Simulation summary

compound	symmetry	system	method	result
hexagonal B8 Ca1 Hf3	P6/mmm	-	DFT (r2SCAN)	energy above the lowest-energy combination of other phases 28 meV per atom; N(E$_F$) 0.18 per eV per atom
cubic Ca$_2$Ge	-	-	hybrid DFT (HSE06)	theoretical E$_{gap}$ 1.03 eV
tetragonal Cu2 O2 Pb1	I4$_1$/acd	temperature: 300	Boltzmann equation in PET-MAD, on a structure that the potential relaxed and DFT didn't	mean phonon thermal conductivity κ$_{ph}$ at 300 K from the Peierls-Boltzmann equation with a learned interatomic potential 0.67 W/(m·K); MLIP-BTE lattice thermal conductivity κ$_L$ in the best-conducting direction at 300 K 0.73 W/(m·K); κ$_L$ along the lowest-κ direction at 300 K (MLIP, BTE) 0.56 W/(m·K); κ$_{ph}$ anisotropy ratio (max/min, 300 K, MLFF + BTE) 1.31; average lattice thermal conductivity without isotope scattering at 300 K from the Boltzmann transport equation with a machine-learned interatomic potential 0.67 W/(m·K); phonon ⟨Γ/ω⟩ at 300 K (MLIP, BTE) 6.17 %
Ag2Mg2Te3	P63/mmc	temperature: 300	Boltzmann equation in PET-MAD, on a structure that the potential relaxed and DFT didn't	phonon ⟨Γ/ω⟩ at 300 K (MLIP, BTE) 12.38 %